Task: estimate the HSE06 result for strontium dibromide [P4_2/mnm].
Answer: computed direct band gap 5.608 eV

Task: estimate the PBEsol result for Ba2NiPdO6 [P3m1].
Answer: cell volume per atom 13.8 Å^3/atom

Task: estimate the PBEsol result for RbZnSb [P-6m2].
Answer: elastic constant C13 5.96 GPa, elastic constant C33 36.25 GPa, elastic constant C44 10.42 GPa, polycrystalline Poisson's ratio ν (Hill average) 0.229, longitudinal sound speed in the polycrystalline material 3.345 km/s and polycrystalline transverse sound velocity 1.983 km/s

Task: estimate the r²SCAN+rVV10 result for antiperovskite Mn4N [Pm-3m] (+0.5% uniaxial strain along [001]).
Answer: total magnetic moment per atom 2.81 Bohr magnetons per atom
In the lab, unstrained Mn4N (Pm-3m) shows a saturation moment per atom of 0.2 μB.

Task: estimate the r2SCAN result for Ba4Hf3ZrO12 [P4/mmm].
Answer: enthalpy of formation -3.64 eV per atom

Q: What does rVV10 give for ordered Zr0.5Ti0.5S3 [Pm] (strained +3.6% in shear between [010] and [001]) (remark: without LO-TO splitting)?
A: The highest Γ-point phonon frequency is 533 cm⁻¹.

Q: What does HSE06 give for Be2HgZnS4 [Cm] (constrained to the Be2HgZnSe4 lattice)?
A: The mean NN distance is 2.283 Å and the average distance from the S site to its 4 nearest neighbors is 2.412 Å.

Q: What does PET-OMat-S (machine-learned potential) give for stannite Cu2ZnSiTe4 [I-42m]?
A: The wavenumber of the lowest-lying optical phonon at the Brillouin zone centre (negative if imaginary) is 53.06 cm⁻¹.

Task: estimate the PBEsol result for Ga2AlInP4 [Cm].
Answer: ω_max(Γ) of the simulation cell 456.0 cm⁻¹ and energy relative to the composition-weighted average of GaAlP2 and GaInP2 in their C2/m forms 10.20 meV per atom

Task: estimate the optB88-vdW result for BaAg2Br8 [I422].
Answer: elastic constant C11 28.34 GPa, elastic constant C12 20.00 GPa, elastic constant C13 17.96 GPa, elastic constant C33 25.58 GPa and elastic constant C44 0.15 GPa

Q: What does HSE06 give for Sc2CuAg2 [I4/mmm]?
A: The near-Fermi-level density of states (DOS, window half-width ≈ 0.4 eV) is 0.527 states/eV per atom and the ω_max(Γ) of the simulation cell is 231.2 cm⁻¹.

Task: estimate the TM result for ordered Sc0.5Al0.5N [R3m].
Answer: enthalpy of formation -1.41 eV per atom

Task: estimate the SCAN result for Zr2TiCu [P4/mmm] (+2% biaxial strain in the (100) plane).
Answer: near-Fermi-level density of states (DOS, window half-width ≈ 0.2 eV) 0.772 states/eV per atom and average vF 2.848 10⁵ m/s

Task: estimate the MACE-MPA-0 (machine-learned potential) result for Al3BP3As [Pmm2] ((001) in-plane biaxial strain of -0.75%).
Answer: strain energy per atom 0.769 meV per atom and direction-averaged in-plane stress σip (positive for tension) -0.867 GPa

Task: estimate the r2SCAN result for La4NiIn3 [Pmm2].
Answer: near-Fermi-level density of states (DOS, window half-width ≈ 0.2 eV) 0.895 states/eV per atom

Task: estimate the r2SCAN result for ordered In0.5Ga0.5N [P-4m2] ((100) in-plane biaxial strain of -1%).
Answer: c-axis length 4.750 Å, volumetric mass density 6.661 g/cm³, mean NN distance 2.009 Å, shortest bond length from In to its first coordination sphere 2.134 Å, d_max from In to its first coordination shell 2.137 Å and (100) out-of-plane strain 0.711 %

Task: estimate the r2SCAN result for aluminum(III) oxide [P6_3/mmc].
Answer: wavenumber of the lowest-lying optical phonon at the Brillouin zone centre (negative if imaginary) 159.1 cm⁻¹, average lattice thermal conductivity at 300 K 15.57 W m⁻¹ K⁻¹, phonon thermal conductivity κph in the plane normal to c at 300 K 15.16 W m⁻¹ K⁻¹, lattice thermal conductivity in the c direction at 300 K 16.39 W m⁻¹ K⁻¹ and average κL at 300 K (isotopically pure) 15.58 W m⁻¹ K⁻¹
Experimentally, Al2O3 (corundum, R-3c) has a thermal conductivity of 30 W/(m K) (in the basal plane, 298 K). Experimentally, Al2O3 (sapphire (α), R-3c) has a thermal conductivity of 30 W/(m K) (300 K). Experimentally, Al2O3 (sapphire, R-3c) has a thermal conductivity of 0.4 W/(cm K) (single crystal, along c, 300 K).

Task: estimate the HSEsol result for Mo4Al3 [P6/mmm] (on the lattice of Nb4Al3) (remark: doubtful: the average over energy may be far from the value at the Fermi level itself, and can even change the other way).
Answer: near-Fermi-level density of states (DOS, window half-width ≈ 0.2 eV) 0.522 states/eV per atom

Q: What does r2SCAN give for 2H-SiC [P63mc] (+1.6% uniaxial strain along [1-100], other dimensions held)?
A: The mean NN distance is 1.891 Å, the shortest bond length from C to its first coordination sphere is 1.891 Å and the d_max from C to its first coordination shell is 1.902 Å.

Q: What does MACE-MPA-0 (machine-learned potential) give for CaLi4P2 [R-3m] (remark: without LO-TO splitting)?
A: The highest Γ-point phonon frequency is 440 cm⁻¹.

Task: estimate the r2SCAN result for YVOSe2 [C2/m] (pressurized to 10 GPa).
Answer: lattice parameter a 11.29 Å, b lattice parameter 3.606 Å, c-axis length 8.103 Å, volumetric mass density 6.324 g/cm³, mean NN distance 2.275 Å and shortest bond length from V to its first coordination sphere 1.964 Å

Task: estimate the r2SCAN result for NaLiTa2S4 [P-3m1] ((0001) in-plane biaxial strain of -0.5%) (remark: without LO-TO splitting).
Answer: highest Γ-point phonon frequency 433 cm⁻¹

Task: estimate the SCAN+rVV10 result for K2CaCdP2 [P-4m2].
Answer: average electron effective mass 0.18 m₀

Q: What does r2SCAN give for Al6P4AsSb [P3m1] (remark: without LO-TO splitting)?
A: The highest Γ-point phonon frequency is 464 cm⁻¹.